[r2SCAN+rVV10 with HSE06 band edges] cubic LuPd(110) deposited on monoclinic VS4(11-1) (remark: this method failed a lab check: a barrier's change between two metals on one substrate): Φ_Bn = 0.87 eV, Φ_Bp = 0.69 eV
[r2SCAN+rVV10 with HSE06 band edges] quartz-structured SiO2(0001) with an Au(001) overlayer: Φ_Bn = 2.87 eV [lab value: Au on SiO2 (amorphous): Schottky barrier for electrons 4.1 eV (film, relative to Al barrier set at 3.2 eV, MOS flat-band voltage)]
[r²SCAN] Y in place of Ti at the interface of C49-TiSi2(021) on Si(110), 1.19×10¹⁴ per cm² (remark: an idealized interface; this method failed its lab check): Schottky barrier height for electrons = 0.40 eV, p-type Schottky barrier height = 0.38 eV
[r2SCAN+rVV10 with HSE06 band edges] cubic HfN(100) deposited on cubic LiBr(100) (remark: this method failed a lab check: a barrier's change between two metals on one substrate): Φ_Bn = 1.17 eV, Φ_Bp = 4.96 eV
[r2SCAN with HSE06 band edges] Ir2Si/Si(001) interface, with Mg segregated at the interface (remark: this method failed its lab check): Φ_Bn = 0.64 eV, Φ_Bp = 0.48 eV
[r2SCAN+rVV10 with HSE06 band edges] 1L-WSe2 on a NiSi2(111) electrode (remark: this method failed a lab check: a barrier's change between two contacts, against spectra): Φ_Bn = 0.938 eV, Φ_Bp = 0.811 eV
[r2SCAN+rVV10 with HSE06 band edges] orthorhombic AuSn4(010) deposited on tetragonal ZnF2(110) (remark: this method failed a lab check: a barrier's change between two metals on one substrate): Φ_Bn = 0.95 eV, Φ_Bp = 5.20 eV
[r2SCAN with HSE06 band edges] Cu2Sb/ZnO(000-1) interface (remark: this method failed its lab check): Φ_Bn = 0.38 eV, Φ_Bp = 2.12 eV
[r2SCAN with HSE06 band edges] YPt3/SiGe(001) interface (remark: this method failed its lab check): Φ_Bn = 0.64 eV, Φ_Bp = 0.40 eV
[r2SCAN+rVV10 with HSE06 band edges] hexagonal NbN(10-10) deposited on tetragonal CaO2(001) (remark: this method failed a lab check: a barrier's change between two metals on one substrate): Φ_Bn = 3.91 eV, Φ_Bp = 1.20 eV
[r2SCAN+rVV10 with HSE06 band edges] LiF(110) with a Rh(111) overlayer: Φ_Bn = 6.27 eV
[r2SCAN with HSE06 band edges] Lu3Si5/4H-SiC(0001) interface (remark: this method failed its lab check): Φ_Bn = 1.20 eV, Φ_Bp = 1.94 eV
[r2SCAN+rVV10 with HSE06 band edges] Pnma NiSi(011) on P-3m1 ZrSe2(0001) (remark: this method failed a lab check: a barrier's change between two metals on one substrate): Φ_Bn = 0.15 eV, Φ_Bp = 0.70 eV
[r2SCAN+rVV10 with HSE06 band edges] YVO4(100) with an Au(111) overlayer: Φ_Bn = 0.75 eV
[r2SCAN+rVV10 with HSE06 band edges] Mo(110) on PbWO4(001) (scheelite structure): Φ_Bn = 1.13 eV
[r2SCAN+rVV10 with HSE06 band edges] tetragonal Ta2Ni(211) deposited on cubic MgS(100) (remark: this method failed a lab check: a barrier's change between two metals on one substrate): Φ_Bn = 0.43 eV, Φ_Bp = 3.41 eV